Relaxed structures from a DFT study of Au on Ga's site at the Ga core of the 90° Shockley partial in GaAs (F-43m)

They can include metastable forms and reference structures, such as a clean host or a free molecule. Learned potentials proposed many of the starting structures, and made any amorphous part.

The defect in the dipole's cell (As288AuGa287, charge +2), relaxed in r2SCAN:
576
Lattice="19.6274 -19.6999 0.0151 21.968 19.6999 -0.0305 0 0 16.0337" pbc="T T T"
Ga 22.75 -15.992 0.014
As 15.683 -13.539 0.012
As 22.632 -13.534 0.007
Ga 18.003 -12.714 0.013
Ga 24.9 -12.647 0.007
As 10.982 -10.269 0.024
As 17.97 -10.255 0.009
Ga 20.287 -9.433 0.006
As 20.322 -6.974 0.004
As 27.199 -6.964 -0.002
Ga 29.506 -6.185 0.018
Ga 22.636 -6.142 0
Ga 8.67 -6.047 0.018
As 22.756 -3.683 -0.004
As 29.564 -3.73 0.01
As 8.657 -3.545 0.018
Ga 3.864 -2.864 0.013
As 18.483 -0.429 -0.007
Ga 1.198 0.427 0
Ga 13.928 0.458 -0.003
As 35.452 2.822 0.002
As 21.117 2.872 -0.01
Ga 16.56 3.687 -0.008
Ga 23.457 3.715 -0.011
Ga 37.766 3.705 -0.012
Ga 9.796 3.962 -0.006
As 16.664 6.137 0.001
As 30.597 6.097 0.03
As 23.576 6.171 -0.005
Ga 32.937 6.942 0.001
Ga 12.157 7.039 -0.012
Ga 18.971 6.966 -0.005
Ga 25.912 6.987 0
As 19.012 9.42 0
As 12.148 9.456 -0.007
As 25.964 9.454 -0.002
Ga 14.444 10.232 0.028
Ga 21.315 10.258 -0.008
Ga 28.297 10.284 0.011
As 21.294 12.718 -0.012
As 28.308 12.766 -0.004
Ga 16.702 13.473 -0.01
Ga 23.602 13.547 -0.013
As 23.516 16.008 -0.024
Ga 18.867 16.799 -0.022
As 3.595 -0.4 0.052
Ga 30.581 3.613 0.084
As 14.416 12.664 0.068
Ga 31.878 -3.01 0.215
Au 8.262 0.561 0.381
As 32.436 -0.623 0.725
As 34.732 -0.616 1.738
Ga 10.405 0.699 1.79
As 28.782 -0.469 1.945
Ga 24.304 0.432 1.928
As 16.999 -16.82 2.007
Ga 19.302 -15.987 2.011
As 19.177 -13.535 2.01
As 26.036 -13.449 2.007
Ga 14.472 -12.758 2.018
Ga 21.478 -12.71 2.009
As 14.468 -10.277 2.016
As 21.439 -10.255 2.006
As 28.299 -10.2 2.002
Ga 30.617 -9.48 2.007
Ga 9.815 -9.412 2.029
Ga 16.8 -9.445 2.015
Ga 23.734 -9.414 2.008
As 30.61 -7.058 2.009
As 16.84 -6.975 2.018
As 23.765 -6.964 2.004
As 9.835 -6.918 2.025
Ga 19.175 -6.156 2.009
Ga 26.069 -6.155 2
Ga 12.191 -6.129 1.988
As 5.076 -3.671 2.021
As 12.276 -3.66 1.962
As 19.296 -3.695 2.011
As 26.161 -3.702 1.995
Ga 35.116 -3.034 2.006
Ga 14.668 -2.868 1.992
Ga 21.632 -2.856 1.996
Ga 28.468 -2.924 2.01
As 15.014 -0.421 1.998
As 21.941 -0.407 1.977
Ga 17.367 0.408 1.99
Ga 39.312 0.431 1.955
As 4.273 2.88 2.001
As 17.662 2.854 1.994
As 24.616 2.876 1.982
As 10.859 3.079 1.981
Ga 34.157 3.564 2.007
Ga 19.984 3.695 1.99
Ga 26.996 3.669 1.993
Ga 6.501 3.822 1.953
Ga 13.178 3.765 1.996
As 20.105 6.148 1.997
As 27.078 6.137 1.998
As 34.101 6.063 1.995
As 13.243 6.201 1.998
Ga 29.43 6.934 2.039
Ga 15.55 6.97 2.006
Ga 22.421 6.986 1.997
Ga 8.681 7.083 1.976
As 15.575 9.409 2.023
As 22.47 9.444 1.997
As 29.461 9.422 2.015
Ga 17.868 10.234 2.004
Ga 24.789 10.27 1.998
As 17.84 12.684 2.003
As 24.78 12.733 1.992
Ga 20.128 13.522 1.992
Ga 27.102 13.565 1.996
As 20.028 15.978 1.979
Ga 22.312 16.816 1.974
As 22.017 19.276 1.955
Ga 32.898 -6.29 2.116
Ga 7.419 -2.833 2.084
Ga 4.784 0.447 2.054
As 31.705 2.77 2.136
As 32.861 -3.862 2.24
As 7.192 -0.408 2.373
Ga 31.03 0.398 2.45
As 11.529 -0.361 3.743
As 38.101 -0.433 3.897
Ga 27.632 0.408 3.9
Ga 35.711 0.412 3.871
As 20.453 -16.826 4.013
Ga 22.74 -15.99 4.015
As 15.679 -13.551 4.016
As 22.619 -13.539 4.014
Ga 18 -12.723 4.012
Ga 24.894 -12.682 4.02
As 10.981 -10.28 4.028
As 17.972 -10.264 4.013
As 24.856 -10.243 4.015
Ga 13.308 -9.424 4.021
Ga 20.288 -9.439 4.01
Ga 27.147 -9.438 4.009
As 20.325 -6.981 4.007
As 27.154 -7.012 4.008
As 13.336 -6.94 4.017
Ga 29.468 -6.318 4.012
Ga 8.674 -6.068 4.048
Ga 15.683 -6.13 4.022
Ga 22.635 -6.144 4.006
As 29.462 -3.906 3.999
As 36.25 -3.768 4.027
As 15.777 -3.658 4.037
As 22.751 -3.689 3.999
Ga 3.815 -2.88 4.006
Ga 18.149 -2.859 4.012
Ga 25.066 -2.866 3.995
Ga 11.114 -2.796 3.958
As 3.503 -0.419 3.978
As 18.427 -0.409 4.031
As 25.326 -0.414 3.969
Ga 1.166 0.424 3.973
Ga 13.884 0.431 3.984
Ga 20.803 0.423 3.994
As 28.136 2.829 4.021
As 14.247 2.874 3.98
As 21.116 2.869 3.99
As 35.423 2.852 3.992
As 7.537 3.009 4.002
Ga 16.557 3.686 3.999
Ga 23.458 3.701 3.986
Ga 37.762 3.692 3.974
Ga 9.778 3.9 4.015
As 16.661 6.138 4.009
As 23.576 6.16 3.995
As 9.814 6.308 3.981
Ga 32.937 6.927 4.008
Ga 12.125 7.025 4.003
Ga 18.967 6.961 4.002
Ga 25.912 6.978 3.998
As 19.008 9.412 4.004
As 25.961 9.446 3.999
As 12.13 9.451 4.006
Ga 14.44 10.2 4.035
Ga 21.309 10.25 4.001
Ga 28.294 10.278 4.011
As 21.283 12.706 3.996
As 28.303 12.76 4.002
Ga 16.697 13.482 4.014
Ga 23.586 13.53 3.992
As 23.483 15.987 3.981
Ga 18.868 16.815 3.974
As 8.689 -3.571 4.071
Ga 30.564 3.605 4.131
As 30.59 6.089 4.072
As 14.429 12.628 4.076
Ga 31.673 -3.035 4.243
Ga 8.026 0.637 4.459
As 31.152 -0.634 4.77
Ga 10.238 0.638 5.524
As 28.845 -0.615 5.758
As 34.794 -0.482 5.922
Ga 39.263 0.414 5.914
As 10.916 2.966 5.942
As 21.992 19.28 5.938
As 16.966 -16.833 6.012
Ga 19.274 -15.999 6.013
As 19.161 -13.546 6.018
As 26.027 -13.479 6.035
Ga 14.511 -12.719 6.024
Ga 21.463 -12.719 6.016
As 14.488 -10.252 6.019
As 21.429 -10.264 6.016
As 28.295 -10.212 6.015
Ga 30.608 -9.469 6.028
Ga 9.817 -9.431 6.037
Ga 16.816 -9.434 6.016
Ga 23.724 -9.423 6.016
As 16.855 -6.972 6.011
As 23.752 -6.977 6.013
As 30.607 -7.042 6.036
As 9.831 -6.944 6.043
Ga 19.185 -6.153 6.01
Ga 26.055 -6.183 6.015
Ga 12.166 -6.077 6.022
As 4.995 -3.723 6.015
As 19.305 -3.695 6.004
As 26.124 -3.74 6.009
As 12.21 -3.579 6.027
Ga 28.426 -3.018 5.984
Ga 21.638 -2.856 6.002
Ga 35.092 -2.945 6.015
Ga 7.292 -2.844 6.035
Ga 14.612 -2.793 6.048
As 21.928 -0.407 5.996
Ga 17.244 0.42 6.036
Ga 24.264 0.443 5.985
As 4.215 2.881 6.022
As 17.664 2.858 6.003
As 24.593 2.884 6
Ga 13.203 3.746 5.992
Ga 19.988 3.687 5.997
Ga 26.958 3.694 5.996
Ga 34.239 3.679 6.036
Ga 6.463 3.782 6.017
As 20.105 6.144 6.004
As 34.156 6.14 6.011
As 13.247 6.184 5.995
As 27.063 6.152 6.01
Ga 15.549 6.97 6.017
Ga 22.42 6.972 6
Ga 29.411 6.956 6.048
Ga 8.676 7.063 5.993
As 15.574 9.408 6.037
As 22.461 9.428 6.004
As 29.452 9.431 6.023
Ga 17.87 10.224 6.009
Ga 24.778 10.244 6.003
As 17.846 12.668 6.007
As 24.749 12.703 5.998
Ga 20.125 13.526 5.998
Ga 27.065 13.521 5.998
As 20.019 15.984 5.985
Ga 22.302 16.819 5.982
Ga 32.905 -6.284 6.09
As 14.822 -0.333 6.13
Ga 4.436 0.419 6.056
As 31.908 2.82 6.15
As 32.876 -3.851 6.169
As 6.692 -0.441 6.169
Ga 32.562 0.441 6.456
As 10.135 -0.408 7.753
Ga 10.809 -2.801 7.946
As 25.483 -0.409 7.923
Ga 27.884 0.423 7.89
Ga 35.95 0.384 7.881
Ga 9.842 3.829 7.936
As 20.419 -16.828 8.027
Ga 22.699 -15.983 8.024
As 15.684 -13.548 8.029
As 22.611 -13.53 8.026
Ga 18.002 -12.721 8.026
Ga 24.886 -12.659 8.02
As 10.983 -10.277 8.043
As 17.972 -10.261 8.02
As 24.87 -10.217 8.021
Ga 13.311 -9.429 8.022
Ga 20.287 -9.435 8.019
Ga 27.17 -9.408 8.019
As 20.326 -6.976 8.014
As 27.198 -6.965 8.022
As 13.349 -6.947 8.005
Ga 8.594 -6.156 8.038
Ga 29.507 -6.19 8.034
Ga 15.698 -6.148 8.013
Ga 22.637 -6.137 8.014
As 36.242 -3.792 8.004
As 8.506 -3.694 8.037
As 15.812 -3.685 8.001
As 22.759 -3.679 8.006
As 29.567 -3.733 8.027
Ga 3.802 -2.892 8.027
Ga 18.172 -2.868 8.008
Ga 25.077 -2.848 8.004
As 18.457 -0.419 7.995
As 38.255 -0.438 7.966
Ga 1.067 0.413 8.03
Ga 20.799 0.425 7.987
As 35.451 2.817 8.02
As 7.615 2.903 7.994
As 21.112 2.87 8.006
As 28.172 2.859 7.978
As 14.339 2.998 8.009
Ga 23.45 3.707 8.005
Ga 37.764 3.697 8.005
Ga 16.625 3.753 8.01
As 30.596 6.095 8.046
As 9.823 6.25 7.976
As 16.697 6.186 8.02
As 23.566 6.159 8.01
Ga 32.939 6.936 8.018
Ga 12.127 7.006 7.993
Ga 18.994 6.991 8.011
Ga 25.9 6.967 8.016
As 12.131 9.431 8.005
As 19.018 9.435 8.017
As 25.94 9.426 8.014
Ga 14.431 10.216 8.041
Ga 28.268 10.239 8.027
Ga 21.316 10.258 8.009
As 21.28 12.712 8.006
As 28.244 12.703 8.012
Ga 16.698 13.467 8.006
Ga 23.582 13.528 8.003
As 23.47 15.983 7.995
Ga 18.867 16.797 7.996
As 3.388 -0.442 8.066
Ga 7.861 0.435 8.079
Ga 30.581 3.612 8.099
As 14.41 12.653 8.084
Ga 31.881 -3.012 8.231
Ga 13.84 0.618 8.258
As 32.441 -0.624 8.741
Ga 11.597 0.682 9.322
As 34.737 -0.619 9.757
As 12.225 -3.559 9.906
Ga 24.311 0.435 9.935
As 10.97 2.989 9.905
As 16.987 -16.825 10.033
Ga 19.287 -15.987 10.038
As 19.168 -13.536 10.032
As 26.029 -13.486 10.01
Ga 14.473 -12.764 10.032
Ga 21.467 -12.708 10.029
As 14.471 -10.283 10.023
As 21.435 -10.253 10.024
As 28.298 -10.237 10.015
Ga 16.804 -9.452 10.024
Ga 30.61 -9.492 10.019
Ga 9.818 -9.419 10.047
Ga 23.728 -9.407 10.019
As 30.607 -7.068 10.025
As 16.848 -6.985 10.017
As 23.763 -6.958 10.017
As 9.834 -6.926 10.033
Ga 19.18 -6.16 10.017
Ga 12.174 -6.063 9.98
Ga 26.067 -6.148 10.017
As 5.01 -3.705 10.044
As 19.308 -3.699 10.01
As 26.16 -3.696 10.011
Ga 35.116 -3.038 10.025
Ga 21.64 -2.853 10.006
Ga 28.469 -2.923 10.025
Ga 14.668 -2.833 9.992
As 28.781 -0.468 9.958
As 21.954 -0.405 9.973
Ga 4.524 0.424 10.045
Ga 17.443 0.415 10.043
Ga 39.292 0.425 10.002
As 4.221 2.879 10.009
As 17.688 2.867 10.017
As 24.617 2.878 9.999
Ga 34.158 3.561 10.025
Ga 20 3.699 10.017
Ga 26.996 3.669 10.011
Ga 6.465 3.776 9.95
Ga 13.217 3.859 9.98
As 27.078 6.136 10.015
As 34.101 6.059 10.014
As 20.114 6.152 10.016
As 13.266 6.266 10.016
Ga 8.685 7.035 9.976
Ga 15.575 7.002 10.024
Ga 22.425 6.984 10.017
As 15.583 9.432 10.041
As 22.465 9.439 10.016
As 29.46 9.418 10.032
Ga 17.875 10.247 10.024
Ga 24.781 10.257 10.017
As 17.84 12.692 10.024
As 24.756 12.716 10.012
Ga 20.127 13.524 10.015
Ga 27.072 13.535 10.018
As 20.021 15.977 10.004
Ga 22.302 16.814 10.005
As 21.989 19.273 10.029
Ga 32.895 -6.297 10.132
Ga 7.333 -2.887 10.078
As 6.888 -0.432 10.106
As 15.13 -0.409 10.053
Ga 29.43 6.931 10.057
As 31.704 2.769 10.153
As 32.861 -3.867 10.257
Ga 31.03 0.397 10.463
As 11.515 -0.319 11.715
As 38.092 -0.434 11.94
Ga 27.632 0.409 11.914
Ga 35.704 0.411 11.898
Ga 9.868 3.801 11.916
As 20.452 -16.824 12.039
Ga 22.736 -15.985 12.043
As 15.678 -13.551 12.034
As 22.615 -13.535 12.033
Ga 17.999 -12.723 12.034
Ga 24.888 -12.676 12.015
As 10.982 -10.279 12.047
As 17.971 -10.264 12.029
As 24.855 -10.239 12.018
Ga 13.309 -9.423 12.017
Ga 20.287 -9.439 12.028
Ga 27.149 -9.442 12.014
As 20.325 -6.981 12.023
As 27.154 -7.016 12.02
As 13.341 -6.938 11.989
Ga 29.467 -6.319 12.027
Ga 15.696 -6.151 12.019
Ga 8.676 -6.058 12.041
Ga 22.634 -6.141 12.021
As 29.46 -3.907 12.015
As 36.248 -3.769 12.049
As 15.807 -3.689 12.004
As 22.751 -3.686 12.013
As 8.699 -3.55 12.042
Ga 18.178 -2.871 12.014
Ga 25.066 -2.861 12.011
Ga 11.138 -2.777 11.967
As 18.538 -0.427 12.038
As 25.325 -0.41 11.983
Ga 1.171 0.425 12.046
Ga 13.952 0.423 12.014
Ga 20.876 0.425 12.013
As 28.137 2.83 12.038
As 14.248 2.886 11.978
As 21.132 2.875 12.016
As 35.421 2.851 12.014
As 7.565 3.046 12.003
Ga 16.563 3.689 12.013
Ga 23.469 3.707 12.009
Ga 37.759 3.693 11.998
As 16.67 6.143 12.025
As 9.825 6.235 11.973
As 23.583 6.166 12.016
Ga 32.938 6.928 12.027
Ga 12.119 7.03 12.015
Ga 18.975 6.965 12.018
Ga 25.917 6.983 12.018
As 19.013 9.417 12.022
As 12.121 9.454 12.027
As 25.965 9.451 12.018
Ga 21.313 10.253 12.021
Ga 28.298 10.283 12.028
As 21.286 12.709 12.018
As 28.307 12.766 12.017
Ga 16.695 13.482 12.036
Ga 23.59 13.533 12.018
As 23.486 15.99 12.01
Ga 18.865 16.815 12
Ga 3.82 -2.878 12.054
As 3.516 -0.415 12.094
Ga 7.522 0.655 12.13
Ga 30.563 3.605 12.149
As 30.59 6.09 12.091
Ga 14.437 10.198 12.054
As 14.426 12.626 12.096
Ga 31.671 -3.036 12.259
As 31.148 -0.634 12.785
As 28.841 -0.615 13.774
Ga 10.933 0.719 13.813
As 34.783 -0.481 13.943
As 16.974 -16.826 14.035
Ga 19.286 -15.995 14.04
As 19.165 -13.541 14.041
As 26.034 -13.433 14.027
Ga 14.509 -12.715 14.038
Ga 21.468 -12.717 14.041
As 21.429 -10.262 14.035
As 14.486 -10.249 14.026
As 28.305 -10.213 14.015
Ga 30.612 -9.459 14.048
Ga 16.816 -9.437 14.032
Ga 23.724 -9.423 14.027
As 16.855 -6.977 14.024
As 23.75 -6.977 14.027
As 9.842 -6.919 14.047
Ga 19.186 -6.157 14.027
Ga 26.054 -6.183 14.027
Ga 12.195 -6.122 14.009
As 5.071 -3.678 14.041
As 19.311 -3.7 14.021
As 26.121 -3.74 14.024
As 12.282 -3.643 13.984
Ga 28.423 -3.018 14
Ga 14.679 -2.866 14.021
Ga 21.645 -2.858 14.022
Ga 35.088 -2.943 14.034
Ga 7.389 -2.793 14.023
As 15.019 -0.416 14.035
As 21.957 -0.41 14.029
Ga 17.384 0.413 14.021
Ga 24.283 0.445 14.012
Ga 39.273 0.421 13.951
As 4.271 2.89 14.026
As 17.666 2.859 14.02
As 24.602 2.887 14.022
As 10.89 3.096 13.997
Ga 19.993 3.695 14.019
Ga 26.964 3.699 14.016
Ga 13.225 3.78 13.984
As 20.11 6.15 14.023
As 34.155 6.142 14.029
As 13.253 6.21 14.012
As 27.069 6.159 14.029
Ga 15.56 6.977 14.031
Ga 22.428 6.983 14.021
Ga 8.694 7.061 13.981
As 22.474 9.441 14.023
As 29.458 9.442 14.04
Ga 17.875 10.226 14.026
Ga 24.793 10.265 14.024
As 17.85 12.671 14.027
As 24.78 12.729 14.019
Ga 20.13 13.531 14.019
Ga 27.102 13.559 14.023
As 20.028 15.988 14.007
Ga 22.313 16.824 14.011
As 22.009 19.283 13.997
Ga 9.819 -9.414 14.052
As 30.607 -7.034 14.054
Ga 32.905 -6.28 14.108
Ga 4.699 0.445 14.077
Ga 34.236 3.682 14.055
Ga 6.494 3.845 14.061
Ga 29.415 6.964 14.067
As 15.578 9.413 14.056
As 32.873 -3.849 14.188
As 7.138 -0.346 14.247
As 31.906 2.821 14.168
Ga 32.553 0.442 14.474
As 11.491 -0.373 15.886
Ga 27.886 0.421 15.911
Ga 35.941 0.389 15.896
As 20.461 -16.823 16.04
As 24.874 -10.208 16.033
Ga 13.317 -9.439 16.037
Ga 27.176 -9.407 16.025
As 13.356 -6.966 16.02
Ga 15.703 -6.162 16.033
As 36.243 -3.788 16.02
As 15.823 -3.701 16.027
Ga 18.181 -2.878 16.027
Ga 25.076 -2.852 16.024
Ga 11.086 -2.844 15.986
As 25.487 -0.412 15.952
As 38.242 -0.438 15.981
Ga 20.818 0.425 16.016
As 14.231 2.897 16.014
As 28.174 2.858 15.997
As 7.635 3.004 16.004
As 9.846 6.353 15.998
